Compound	Space group	Method	Remark	Highest Γ-point phonon frequency [cm^-1]
N2Se3Tb4	C2/m, monoclinic	r²SCAN	without LO-TO splitting	653
BiCs3O3	P213, cubic	r²SCAN+rVV10	without LO-TO splitting	599
Mo3S4Te4W	P-6m2, hexagonal	r²SCAN+rVV10	without LO-TO splitting	438
MnFe2Sb2(PO4)6	R-3	r²SCAN+U	without LO-TO splitting	1242
GdNiO2	C2/m, monoclinic	PBEsol+U	without LO-TO splitting	642
ThTc2	P63/mmc	r²SCAN	without LO-TO splitting	256
rock-salt CTa	-	r²SCAN	without LO-TO splitting	541
Cu3Sb4Sm3	I-43d, cubic	r²SCAN	without LO-TO splitting	192